DFT results

Q: What does PBEsol give for Ba,Nb-codoped polar orthorhombic Hf0.5Zr0.5O2 (Pca2₁) with 6.25% Ba and 12.5% Nb on the cation sites (cell relaxed to zero stress, single Hf13Zr13Nb4Ba2O64 SQS, all units switched together through Pbcm, oxygen penetrating the cation planes) (remark: not checked against measurements)?
A: The energy barrier for polarization reversal is 81.0 meV per formula unit, the energy of the polarization-reversed state with respect to the starting state, for a fixed dopant arrangement is 2.1 meV per formula unit and the P_s = ΔP/2 along the c axis is 63.4 μC cm⁻².